tetragonal Au1 Hg2 In1 Te4 in I-42m, #121 | PBEsol | Voigt–Reuss–Hill shear modulus: 15.14 GPa | Hill-averaged Young's modulus: 40.91 GPa | elastic stiffness coefficient c11: 57.52 GPa | elastic stiffness coefficient c12: 40.14 GPa | elastic stiffness coefficient c13: 40.13 GPa | elastic stiffness coefficient c33: 57.28 GPa
rhombohedral Bi1 Na1 Te2 in R3m, #160 | MS2 | calculated band gap: 0.98 eV